At the HSE06 ΔSCF on r2SCAN+rVV10 geometries level, a surface Ge atom (bonded to 3 Ge, and to Ru of the adsorbate; 0.5 Å below the adsorbate-free surface's top heavy atom; one of 2 alike) beside intact adsorbed Ru(EtCp)2 on bare Ge(100), with buckled dimers (p(2×2)) (coverage 0.78 per nm²) (remark: its lab check passed, but had no case like this; partly dissociated, with a bond stretched by over 18%; a 3p hole stands in for the 3d one) shows a core-level Ge 3d5/2 binding energy (from the vacuum level of the adsorbate-free surface, calibrated to one measured line) of 33.78 eV and a core-level Ge 3d5/2 binding-energy shift (relative to the substrate's own line) of -0.04 eV.